DFT results

crystal & space group & system & method & remark & result \\
\hline
trimethylsilylated α-cristobalite SiO$_{2}$(101) (2.4 OSiMe3/nm², 2.4 OH/nm²) & - & O atom (in O4Ru; bonded to Ru; accepting an H bond from O; one of 2 alike) of reacted RuO4 (turned into CH3O4Ru (with CH3 from the slab, on Si)), surface coverage 0.61 nm⁻² & r2SCAN ΔSCF on r2SCAN+rVV10 geometries & not checked against measurements; one of several forms of this termination; other products may be lower; less sure, as electrons probably drifted into a level that the hole pulls down & core-level O 1s binding-energy shift (relative to O bonded to Ru in gaseous RuO4) -2.49 eV; final-state (screening) part of the O 1s shift (relative to O bonded to Ru in gaseous RuO4) -1.54 eV \\
gas-phase reaction Sc(tBu)3 → ScH(tBu)2 + Me2C=CH2 & - & - & transition-state theory on CCSD(T)//PBE0-D3(BJ) & not checked against measurements; the saddle lies below the separated products & log10 of the high-pressure rate constant in s⁻¹ (200 °C) 5.4; log10 of the high-pressure rate constant in s⁻¹ (300 °C) 6.8; log10 of the high-pressure rate constant in s⁻¹ (400 °C) 7.8 \\
HfZrO$_{4}$ (hafnium zirconate) & Pc & cobalt-for-hafnium substitution (Co$_{Hf}$), ordered phase of the alloy, minimum-energy defect configuration at each q & DFT-HSE06 & the supercell may bias an open shell's anisotropy; not checked against measurements & change in formation energy at a hydrostatic volume change of -1.5% (charge -2, Fermi level at the valence band top) 56 meV; change in formation energy at a hydrostatic volume change of +1.5% (charge -2, Fermi level at the valence band top) -54 meV; change in formation energy at -2% biaxial strain in the (001) plane (charge -2, Fermi level at the valence band top) 1 meV; change in formation energy at +2% biaxial strain in the (001) plane (charge -2, Fermi level at the valence band top) -69 meV; change in formation energy at -1% strain under uniaxial stress along [100] (charge -2, Fermi level at the valence band top) -37 meV; change in formation energy at +1% strain under uniaxial stress along [100] (charge -2, Fermi level at the valence band top) 27 meV \\
low-density amorphous InGaZnO$_{4}$ (5.24 g/cm³) & - & 24 In atoms, quenched, defect-free, sample ID 2 & DFT-r2SCAN & not checked against measurements; a learned potential made the glass & standard deviation over atoms of the initial-state In 1s shift 0.25 eV; lowest initial-state In 1s binding-energy shift (relative to their mean) -0.57 eV; highest initial-state In 1s binding-energy shift (relative to their mean) 0.46 eV \\